Calculated properties

OFR2 run on Cu1 In4 Pd15 (P4/mmm), neutral point defect N_i, supercell size: 40 atoms finished: density of states N(E) averaged over approximately EF ± 0.4 eV = 0.757 states/eV per atom